monoclinic hafnium oxide, H–W defect pair (H_i–W_Hf), charge -1, spin 1, about C1 symmetry, nucleus: O with 3 Hf at 2.15 to 2.19 Å and 1 W at 2.28 Å, 2.28 Å from the atom with the most spin; r2SCAN on HSE06 geometries; oxygen-17 quadrupole coupling constant (QCC): -0.52 MHz; site spin magnetisation (Voronoi-cell integration): 0.060 electrons